Calculated properties

Calculations on a loss peak (mostly the Ge-H stretch of GeH bonded to three Ge) in the infrared difference spectrum (after less before, reacting groups only, field normal to the surface, 20 cm-1 line width) of the step Ge-H* + HfCl4 → Ge-HfCl3* + HCl on Ge(111), with one H on each top Ge atom (1.2 nm² cell) with r2SCAN+rVV10 (remark: not checked against measurements; this method's intensities are noisy on Si and Ge, and weak ones by twofold or more; the product may have lower forms) yield an integrated IR intensity of a single line as high as the loss peak, per cell of 28 km/mol.
With rev-vdW-DF2, we obtain for 1,3-CHD* → cyclo[CH$_2$CHCHCHCHCH]* + H* on the Mo(110) surface (chd: 1,3-cyclohexadiene) (remark: not checked against measurements) a Δ$_r$E for separately adsorbed species of -0.60 eV.
Calculations on substitutional Sn on Al sites at the Σ3 (112)[1$\bar{1}$0] STGB in CsCl-structured NiAl (number of solute atoms per unit GB area = 4.98 nm⁻²) with r2SCAN + Landauer transport (remark: this method missed its lab check on pure metals' clean boundaries; may not be converged) yield an increase in resistance-area product over the clean boundary of 0.047 fΩ m², a resistance-area product of 0.337 fΩ m², a mean electron reflectance of 26.1 % and a G/A (Landauer) of 0.7737 ×10¹⁵ S/m².
Calculations on the aqueous-phase conversion of [MoO(O$_2$)$_2$(OH)]⁻ to [MoO$_2$(O$_2$)$_2$]²⁻ with release of H⁺ (ligand, in any protonation state: peroxide) with LC-ωPBE-D3(BJ)/SMD//B3LYP-D4 with no outer waters and a literature proton hydration energy (remark: the same calculation in ωB97M-V/SMD missed its lab check; the method's mean absolute error on like measurements is 4.1 log units) yield an ionisation constant pKa at 25 °C of 14.1.
Calculations on an O atom (neighbours Ga at 1.87 Å (which has 5 O), In at 2.09 Å (4 O), In at 2.19 Å (5 O); 1.52 Å from the defect) at an O vacancy (charge +2; the missing O was bonded to 2 In, 1 Ga and 1 Zn; nearest metals In at 2.1 Å, Zn at 2.4 Å, Ga at 2.4 Å, In at 2.7 Å and In at 3.5 Å) in amorphous In-Ga-Zn oxide (In:Ga:Zn = 2:1:1) (1 eV broadening, energy scale calibrated to ZnO's measured peak) with r2SCAN with half a core hole (remark: not checked against measurements; a learned potential made the glass; the structure isn't a minimum in HSE06) yield a cross section at the 1st of 5 maxima in the O K-edge NEXAFS spectrum of 1.17 Mb, an absolute height of the 2nd of 5 peaks in the oxygen K-edge absorption spectrum of 0.77 Mb, an oxygen K-edge X-ray absorption cross section at peak 3 of 5 of 0.78 Mb, a σ$_{peak}$ (O K-edge, peak 4 of 5) of 0.53 Mb and a σ$_{peak}$ (O K-edge, peak 5 of 5) of 0.55 Mb.
With r2SCAN+rVV10, we obtain for the removal of one surface atom as GaBr3(g) on initially bare amorphous InGaZnO4, after adsorbing 7.7 HBr per nm² (1.16 nm² cell) (remark: not checked against measurements; a rebuilt layer, which a real surface needn't reach; an upper bound; one patch of a glass that a learned potential made) an E$_{removal}$ (easiest site found, any ligands from the surface) of 2.75 eV.
Calculations on one Cr adatom on free-standing monolayer h-BN with a Stone-Wales defect (relaxed adsorption geometry, approach from above) with r2SCAN+rVV10 (remark: the atom heals the defect) yield a Cr Bader charge of 0.24 e, a Hirshfeld atomic spin moment, Cr of 5.39 Bohr magnetons, a total magnetic moment of 6 Bohr magnetons and a shortest chromium–boron distance of 2.52 Å.
With HSE06 on r2SCAN+rVV10 geometries, we obtain for a free-standing (111) slab of polar orthorhombic (Pca21) Hf$_{0.5}$Zr$_{0.5}$O$_2$ with 4 cation layers (polar axis: c, ordering: alternate Hf/Zr planes, positive face: F⁻ added, negative face: O → F, count on each face: 1 per 45 Å² cell) (remark: not checked against measurements) a surface energy (mean of both faces, relative to the crystal and free HF and H2O at 0 K) of 0.76 J/m^2, a formation energy relative to bulk monoclinic P21/c and gas-phase HF and H$_2$O at 0 K of 335.2 meV per cation, a parent-crystal ΔE vs. bulk monoclinic (P21/c) of 66.5 meV per cation, a reaction energy ΔE$_r$ of the bare film with HF, releasing H$_2$O, per pair of charges placed on the faces (negative if exothermic) of -2.871 eV, a vacuum level on the side the polarization points toward minus that on the opposite side of 0.45 eV and an ionization energy shift with respect to the bare film (referenced to the bulk band edge, average of both faces) of 0.15 eV.
With transition-state theory with Eckart tunneling on r2SCAN-D4//ωB97X-D3(BJ), we obtain for the gas-phase protolysis Rh(CH2CHCH2)3 + HN(CH3)2 → Rh(CH2CHCH2)2(N(CH3)2) + CH3CHCH2 (remark: the same calculation in ωB97M-V missed its lab check on rates) a log₁₀ of the second-order rate constant (cm³ molecule⁻¹ s⁻¹) in the infinite-pressure limit at 100 °C of -23.3, a log₁₀ of the second-order rate constant (cm³ molecule⁻¹ s⁻¹) in the infinite-pressure limit at 200 °C of -21.6, a log₁₀ of the second-order rate constant (cm³ molecule⁻¹ s⁻¹) in the infinite-pressure limit at 300 °C of -20.5 and a log₁₀ of the second-order rate constant (cm³ molecule⁻¹ s⁻¹) in the infinite-pressure limit at 400 °C of -19.7.
Calculations on the reaction SiCH2CHCH2* → CH2CHCH2* + Si* on Si-terminated IrSi(011) (axes b < a < c) with harmonic transition-state theory on RPBE//rev-vdW-DF2 (remark: only an estimate, as no saddle converged) yield a log10(k$_f$/s⁻¹) at 200 °C of 10.0, a log10(k$_f$/s⁻¹) at 300 °C of 10.8, a log10(k$_f$/s⁻¹) at 400 °C of 11.3 and a 300 °C reverse rate constant per site at unit coverages, log10(k/s⁻¹) of 12.0.
With r2SCAN on r2SCAN+rVV10 geometries, we obtain for reacted W(NtBu)2(NMe2)2 (turned into C12H31N4W (with H from the slab, on O)) on α-quartz SiO$_2$(0001) with a geminal silanol density of 9.7 nm⁻² (adsorbate coverage of 0.70 per nm²) (remark: other products may be lower) a vacuum level (VL) shift due to the adsorbate, referenced to the adsorbate-free surface of -0.71 eV.
With DFT (PBEsol), we obtain for the MnP-type NiSi(010) / 4 atomic planes of bcc Ta(110) / MnP-type NiSi(010) junction (listed from the bottom up, matched at 3:11:3 surface cells, strained by up to 1.1%, each crystal's close-packed rows turned from the last one's by 7° then 7°) (remark: the same calculation in r2SCAN missed its lab check; an idealized interface; a lower structure may exist) a work of adhesion of the interface between Ta and the upper NiSi of 4.36 J/m^2.